First-principles data

When a Ru dopant on a Si site in beta-SiC (charge state q = 0) is calculated with PBEsol (partly with r2SCAN force constants) + T-matrix (remark: not checked against measurements; from a small supercell, whose images affect the defect strongly), the frequency of the lowest phonon-scattering resonance, sharp or broad, determined from scattering phase shifts is 4.1 THz.
When an As interstitial defect in β-Si3N4 (charge state +2, 1 unpaired electron) is calculated with PBEsol (partly with r2SCAN force constants) + T-matrix (remark: not checked against measurements; the defect's scattering is probably a little low; a charged defect's resonance can depend on the cell's size; leaves out scattering by the defect's spin or reorientation; this method makes the pure crystal's conductivity far too high; rough, as an atom is too loosely held to be harmonic), the frequency of the lowest phonon-scattering resonance, sharp or broad, determined from scattering phase shifts is 1.6 THz.
We ran r2SCAN + T-matrix on a Ca dopant on a Ge site in zinc-blende GeSi (ordered approximant, charge state q = -2, with Ca off-centering) (remark: not checked against measurements; the real, disordered material conducts heat much less well; rough, as an atom is too loosely held to be harmonic) and found that its frequency of the lowest phonon-scattering resonance, sharp or broad, determined from scattering phase shifts is 1.7 THz.
When a Be dopant on a Ga site in GaN (in the q = -1 charge state) is calculated with r2SCAN + T-matrix (remark: not checked against measurements; the defect's scattering is probably a little low; a charged defect's resonance can depend on the cell's size), the frequency of the lowest phonon-scattering resonance, sharp or broad, determined from scattering phase shifts is 7.8 THz.
When Mg on Zn's site in ZnInGaO4 (R3m) (ordered model, neutral) is calculated with HSE06 (partly with r2SCAN force constants) + T-matrix (remark: not checked against measurements; the real, disordered material conducts heat much less well), the frequency of the lowest phonon-scattering resonance, sharp or broad, determined from scattering phase shifts is 4.9 THz.
When a Fe dopant on a Ga site in monoclinic Ga2O3 (octahedral Ga site, charge state +2, 3 unpaired electrons) is calculated with r2SCAN + T-matrix (remark: not checked against measurements; the defect's scattering is probably a little low; a charged defect's resonance can depend on the cell's size; leaves out scattering by the defect's spin or reorientation; the change in the bonds probably reaches beyond the atoms calculated), the frequency of the lowest phonon-scattering resonance, sharp or broad, determined from scattering phase shifts is 5.8 THz.
When a Si interstitial defect in alpha-Al2O3 (R-3c, no. 167) (in the q = +2 charge state) is calculated with PBEsol (partly with r2SCAN force constants) + T-matrix (remark: not checked against measurements; the defect's scattering is probably a little low; a charged defect's resonance can depend on the cell's size), the frequency of the lowest phonon-scattering resonance, sharp or broad, determined from scattering phase shifts is 4.8 THz.
When Y on Sn's site in rutile SnO2 (P42/mnm) (charge -1) is calculated with HSE06 (partly with r2SCAN force constants) + T-matrix (remark: not checked against measurements; the defect's scattering is probably a little low; a charged defect's resonance can depend on the cell's size), the frequency of the lowest phonon-scattering resonance, sharp or broad, determined from scattering phase shifts is 2.9 THz.
We ran PBEsol (partly with r2SCAN force constants) + T-matrix on a C interstitial defect in GaAs (neutral defect with 2 unpaired electrons) (remark: not checked against measurements; leaves out scattering by the defect's spin or reorientation; from a small supercell, whose images affect the defect strongly) and found that its frequency of the lowest phonon-scattering resonance, sharp or broad, determined from scattering phase shifts is 1.6 THz.
When a substitutional Li dopant in Si (defect charge -1, spin magnetic moment 2 μB) is calculated with r2SCAN + T-matrix (remark: not checked against measurements; leaves out scattering by the defect's spin or reorientation; rough, as its electronic state depends on the k-points; rough, as an atom is too loosely held to be harmonic), the frequency of the lowest phonon-scattering resonance, sharp or broad, determined from scattering phase shifts is 1.2 THz.
We ran HSE06 (partly with r2SCAN force constants) + T-matrix on a Bi dopant on an Al site in AlN (in the q = +2 charge state) (remark: not checked against measurements; the defect's scattering is probably a little low; a charged defect's resonance can depend on the cell's size; from a small supercell, whose images affect the defect strongly) and found that its frequency of the lowest phonon-scattering resonance, sharp or broad, determined from scattering phase shifts is 3.1 THz.
When antimony vacancies in GaSb (in the q = +1 charge state) is calculated with PBEsol (partly with r2SCAN force constants) + T-matrix (remark: not checked against measurements; the defect's scattering is probably a little low; a charged defect's resonance can depend on the cell's size; from a small supercell, whose images affect the defect strongly; the host's gap nearly or wholly closes in this functional; a lower structure may have been missed; this charge state may not be the stable one), the frequency of the lowest phonon-scattering resonance, sharp or broad, determined from scattering phase shifts is 1.1 THz.
We ran PBEsol (partly with r2SCAN force constants) + T-matrix on a La dopant on an Al site in zinc-blende AlP (F-43m, no. 216) (charge state q = 0) (remark: not checked against measurements; from a small supercell, whose images affect the defect strongly) and found that its frequency of the lowest phonon-scattering resonance, sharp or broad, determined from scattering phase shifts is 1.1 THz.
When a Fe interstitial defect in MgO (defect charge +1, spin magnetic moment 3 μB) is calculated with HSE06 (partly with r2SCAN force constants) + T-matrix (remark: not checked against measurements; the defect's scattering is probably a little low; a charged defect's resonance can depend on the cell's size; leaves out scattering by the defect's spin or reorientation; rough, as an atom is too loosely held to be harmonic), the frequency of the lowest phonon-scattering resonance, sharp or broad, determined from scattering phase shifts is 0.52 THz.
When interstitial Si in C (Fd-3m) (charge -1, 1 unpaired electron) is calculated with PBEsol (partly with r2SCAN force constants) + T-matrix (remark: not checked against measurements; leaves out scattering by the defect's spin or reorientation; from a small supercell, whose images affect the defect strongly), the frequency of the lowest phonon-scattering resonance, sharp or broad, determined from scattering phase shifts is 6.5 THz.
We ran PBEsol (partly with r2SCAN force constants) + T-matrix on K on In's site in bixbyite In2O3 (Ia-3) (S6-symmetric In site, charge -2) (remark: not checked against measurements; the defect's scattering is probably a little low; a charged defect's resonance can depend on the cell's size; rough, as an atom is too loosely held to be harmonic) and found that its frequency of the lowest phonon-scattering resonance, sharp or broad, determined from scattering phase shifts is 2.1 THz.